Calculated properties

compound	case	method	remark	mean energy of the third-lowest minority-spin V d level in the conduction band (above the valence band edge) [eV]	bottom of the third-lowest minority-spin V d level in the conduction band (above the valence band edge) [eV]	top of the third-lowest minority-spin V d level in the conduction band (above the valence band edge) [eV]	filling of the third-lowest minority-spin V d level in the conduction band [%]	share on V of the third-lowest minority-spin V d level in the conduction band [%]
3C-SiC (space group F-43m) doped with 1.5×10²¹ cm⁻³ V occupying 3.12% of the Si sites	regular array of uncharged dopant atoms, r2SCAN-optimized cell of the undoped host, site point group -42m, spin-orbit effects omitted	HSE06 on r2SCAN geometries	not checked against measurements; another form is close in energy, and other methods may prefer it	4.35	4.13	4.50	0.0	55